Calculated properties

| compound | space group | method | net magnetization [μB/atom] |
|---|---|---|---|
| FeCo2P6 | Pnnm | DFT-r2SCAN | 0.00 |
| BaAuO2 | P4/mmm | r2SCAN+rVV10 | 0.00 |